Formula	System	Method	Remark	Longest Cl-Si bond length within the adsorbate [Å]	Si-H bond length within the adsorbate [Å]
SiHCl$_3$* on Si-terminated tetragonal WSi$_2$(112) with Br* preadsorbed at 6.4 nm⁻²	supercell area of 1.24 nm²	rev-vdW-DF2	the surface itself rearranges; the layer has a lower arrangement that the search missed	2.05	1.48